When Li2AgPb (F-43m, no. 216) is calculated with PBEsol, the density of electronic states g(E) within roughly 0.2 eV on either side of the Fermi level is 0.265 states/eV per atom and the average v_F is 10.21 10⁵ m/s.
When B2 RuAl (Pm-3m) (-1% uniaxial strain along [111]) is calculated with PBE, the frequency of the lowest Γ-point optical mode (negative values denote imaginary frequencies) is 306.9 cm^-1.